{"formula": "Sr4Al2InPbBi8", "sg": "Pmm2", "xc": "TM", "remark": "doubtful: it includes the strain energy of another functional's geometry", "Sr2AlInBi4–Sr2AlPbBi4 mixing energy (Pmma endmembers as reference) [meV/atom]": -2.013}